DFT results

formula & symmetry & functional & result \\
\hline
RuSbP & Pmn2$_{1}$ & r²SCAN shifted to the HSE06 gap & n (E ∥ a, λ = 589 nm) 4.58; real part of the refractive index for E ∥ b at 589 nm 4.91; RI at 589 nm (along c) 4.54 \\
LaMoN$_{3}$ & Ama2 & r²SCAN shifted to the HSE06 gap & n (E ∥ a, λ = 589 nm) 3.22; real part of the refractive index for E ∥ b at 589 nm 2.90; RI at 589 nm (along c) 2.96 \\
RbPd$_{2}$O$_{3}$ & R$\bar{3}$m & r²SCAN shifted to the HSE06 gap & refractive index for 589 nm light polarised normal to the c axis 2.77; RI at 589 nm (along c) 2.08 \\
C28H22Ag2Cl2O8 & P-1 & r²SCAN+rVV10 shifted to the HSE06 gap & index of refraction at 589 nm for light polarized 44° from the c-axis 1.81; RI at 589 nm (vibration direction 41° from a) 2.00; n (λ = 589 nm, E at 39° to b) 2.62 \\
RbPbVO$_{5}$ & C2/c & r²SCAN shifted to the HSE06 gap & refractive index at 589 nm for light polarized almost perpendicular to the bc plane 2.06; real part of the refractive index for E ∥ b at 589 nm 2.19; index of refraction at 589 nm for light polarized 7° from the c-axis 2.21 \\
BiInGa2S6 & C2/c & r²SCAN shifted to the HSE06 gap & RI at 589 nm (vibration direction 36° from a) 2.93; real part of the refractive index for E ∥ b at 589 nm 2.98; index of refraction at 589 nm for light polarized 47° from the c-axis 3.01 \\
tetragonal BaAcO2Br & I4mm, tetragonal & r²SCAN+rVV10 shifted to the HSE06 gap & refractive index for 589 nm light polarised normal to the c axis 1.99; RI at 589 nm (along c) 1.94 \\
C14H12O2S2 & P-1 & r²SCAN+rVV10 shifted to the HSE06 gap & n (λ = 589 nm, E at 8° to b) 1.79; index of refraction at 589 nm for light polarized 18° from the c-axis 1.90; RI at 589 nm (vibration direction 39° from a) 2.04 \\
YGaO$_{3}$ & C2/c & r²SCAN shifted to the HSE06 gap & RI at 589 nm (vibration direction 4° from a) 1.84; real part of the refractive index for E ∥ b at 589 nm 1.85; refractive index at 589 nm approximately along c* 1.89 \\
Li$_{4}$Ra$_{3}$As$_{4}$ & Immm & r²SCAN+rVV10 shifted to the HSE06 gap & n (E ∥ a, λ = 589 nm) 3.29; real part of the refractive index for E ∥ b at 589 nm 3.28; RI at 589 nm (along c) 3.22 \\
lithium yttrium polyphosphate & C2/c & r²SCAN shifted to the HSE06 gap & real part of the refractive index for E ∥ b at 589 nm 1.60; refractive index n at 589 nm for polarisation normal to (100) 1.61; RI at 589 nm (along c) 1.63 \\
Tl$_{2}$HgThBr$_{6}$ & R3 & r²SCAN shifted to the HSE06 gap + spin-orbit coupling & refractive index for 589 nm light polarised normal to the c axis 2.02; RI at 589 nm (along c) 2.12 \\